Computed values

## hexagonal osmium (Os) (space group P63/mmc), free-standing 0.65 nm thick (0001) film, 3 atomic layers, with 7.7 F atoms/nm² adsorbed in an ordered layer on the top face
r²SCAN results
adsorption height of F relative to the highest film atom: 1.93 Å
d_min(F_ads–Os): 1.93 Å